DFT results

manganese phosphide MnP [No. 62], (100) slab, 7.8 Å thick film
functional: LDA
remark: doubtful
specific surface energy: 3.1 J m-2

BiRuO3 [R3c], (11-20) surface, 8.7 Å film
functional: PBE
specific surface energy: 0.8 J m-2